CuNbO3 (space group C2/m) / r2SCAN / electronic contribution to the dielectric constant 5.78 / lattice contribution to the permittivity ε_latt 12.5 / refraction index 2.40 / refractive index anisotropy (Δn) 0.302 / electronic zero-frequency reflectivity R(0) 0.170 / optical polarizability 10.1 Å³ per formula unit
fergusonite terbium orthotantalate / HSE06 / electronic contribution to the dielectric constant 4.10 / refraction index 2.02 / refractive index anisotropy (Δn) 0.107 / electronic zero-frequency reflectivity R(0) 0.115 / optical polarizability 9.00 Å³ per formula unit